Computed values

Q: What does LAK on r2SCAN geometries give for an O atom (bonded to 2 In and 1 Ga; 3.34 Å from the defect) at an O vacancy (charge 0; the missing O was bonded to 1 In and 2 Ga; nearest metals Ga at 1.6 Å, In at 1.7 Å, Ga at 2.5 Å, Zn at 3.0 Å and Ga at 3.5 Å) in a-InGaZnO4 (low density, 5.53 g/cc) (remark: such values missed their lab check; a learned potential made the glass)?
A: The C_Q (e²qQ/h) of ¹⁷O is 4.25 MHz.